Computed values

Calculations on BaAgNiAl5 in C2/m with DFT-PBEsol yield a density of states within about 0.4 eV of the Fermi level of 0.324 states/eV per atom and an energy relative to the Imm2 order of -9.043 meV/atom.
With BEEF-vdW, we obtain for CuPt2Cr in No. 123 a density of states within about 0.4 eV of the Fermi level of 0.628 states/eV per atom and a largest spin moment on one atom of 2.474 μB.
Calculations on Ni5CuAg2Ru4 in No. 8 (Cm-ordered, unlike-pair fraction 44%) with DFT-r2SCAN yield a density of states within about 0.4 eV of the Fermi level of 0.781 states/eV per atom, a spin polarisation near the Fermi level of -23.34 % and a largest spin moment on one atom of 1.738 μB.
Calculations on MnFeCo4Ga2 in R-3m (R-3m order with 100% unlike pairs) with DFT-r2SCAN yield a density of states within about 0.4 eV of the Fermi level of 0.640 states/eV per atom, a spin polarisation near the Fermi level of -20.84 % and a largest spin moment on one atom of 3.133 μB.
Calculations on Ni2PtPdSi4 in No. 1 (P1-ordered, unlike-pair fraction 67%) with DFT-r2SCAN yield a density of states within about 0.4 eV of the Fermi level of 0.294 states/eV per atom and an energy relative to the Pm order of -1.957 meV/atom.
With DFT (LDA), we obtain for YLuZr6Cu4 in I4mm a density of states within about 0.4 eV of the Fermi level of 0.875 states/eV per atom.
Calculations on VNb15 in No. 65 with TASK yield a density of states within about 0.4 eV of the Fermi level of 1.321 states/eV per atom.
With DFT-PBEsol, we obtain for InBa in No. 139 a density of states within about 0.4 eV of the Fermi level of 0.735 states/eV per atom and an energy relative to the P-1 structure of -9.40 meV/atom.
With DFT-HSE06, we obtain for Ni6Co2FeMn3 in No. 25 (under biaxial strain of +2% in the (001) plane, other dimensions fixed) a density of states within about 0.4 eV of the Fermi level of 0.378 states/eV per atom, a spin polarisation near the Fermi level of -51.08 % and a largest spin moment on one atom of 3.798 μB.
With DFT-r2SCAN, we obtain for Ti2Zr3Si3 in No. 63 (+0.5% biaxial strain parallel to (100)) a density of states within about 0.4 eV of the Fermi level of 0.804 states/eV per atom.
Calculations on Sr3Ga2Se6 in I4/mmm with DFT-PBEsol yield a density of states within about 0.4 eV of the Fermi level of 0.224 states/eV per atom.
With optB86b-vdW, we obtain for Ag8CuSn3 in P3m1 (at 1 GPa) (remark: doubtful) a density of states within about 0.4 eV of the Fermi level of 0.359 states/eV per atom.
Calculations on Sr4Ru2CoNiSi4 in Fmm2 with DFT-HSE06 yield a density of states within about 0.4 eV of the Fermi level of 0.446 states/eV per atom.
With r2SCAN+SOC, we obtain for Y4Si5Ge3 in C2 a density of states within about 0.4 eV of the Fermi level of 0.347 states/eV per atom.
With DFT-PBEsol, we obtain for Sn2In3PdAg2Cu4 in No. 6 (+3% [001] uniaxial strain) a density of states within about 0.4 eV of the Fermi level of 0.358 states/eV per atom and a uniaxial stress, positive in tension of 1.788 GPa.
With DFT-r2SCAN, we obtain for Pb6Ir7Y4 in No. 229 a density of states within about 0.4 eV of the Fermi level of 0.376 states/eV per atom.
Calculations on Al6Rh2IrCo2Ru in No. 42 with DFT-r2SCAN yield a density of states within about 0.4 eV of the Fermi level of 0.203 states/eV per atom and an energy relative to the Pmm2 order with 33% unlike pairs of -7.882 meV/atom.
Calculations on W5NbTa2 in No. 69 with DFT-HSE06 yield a density of states within about 0.4 eV of the Fermi level of 0.468 states/eV per atom.
Calculations on HfTi2PdNi3P4 in Pm with DFT-r2SCAN yield a density of states within about 0.4 eV of the Fermi level of 0.338 states/eV per atom, a shear modulus (Hill average) of 84.70 GPa, a Young's modulus (Hill average) of 217.7 GPa, a Poisson's ratio (Hill average) of 0.285, a longitudinal speed of sound in a polycrystal of 6.232 km/s and a transverse speed of sound in a polycrystal of 3.416 km/s.
With DFT-r2SCAN, we obtain for BaSrCaFeO6 in I-4m2 a density of states within about 0.4 eV of the Fermi level of 0.357 states/eV per atom, a spin polarisation near the Fermi level of -87.18 % and a largest spin moment on one atom of 2.395 μB.
Calculations on LaBi2 in Pnma with DFT-PBEsol yield a density of states within about 0.4 eV of the Fermi level of 0.514 states/eV per atom and an energy relative to the Cmcm structure of 15.09 meV/atom.
With rev-vdW-DF2, we obtain for NbSTe in Cm (remark: doubtful: the average over energy may be far from the value at the Fermi level itself, and can even change the other way) a density of states within about 0.4 eV of the Fermi level of 0.712 states/eV per atom.
With r2SCAN+D3(BJ), we obtain for C26H12Br4FeO2S12 in No. 15 (-2% biaxial strain parallel to (001)) a density of states within about 0.4 eV of the Fermi level of 0.103 states/eV per atom, a spin polarisation near the Fermi level of -32.30 % and a largest spin moment on one atom of 3.839 μB.
With DFT-HSE06, we obtain for CuLaS3 in No. 167 a density of states within about 0.4 eV of the Fermi level of 0.284 states/eV per atom.